First-principles data

r2SCAN gives LaY2RhPd2Al3 (Amm2) a R(589 nm) of 51.00 %, a real part of the complex refractive index at 589 nm of 2.637, an extinction coefficient κ (λ = 589 nm) of 2.881, a real part of the complex refractive index at 193 nm of 1.123 and an extinction coefficient κ (λ = 193 nm) of 1.907.
r2SCAN predicts that CuAl3As2Se2 (P-4m2, No. 115) has a cell volume per atom of 22.2 Å³ per atom.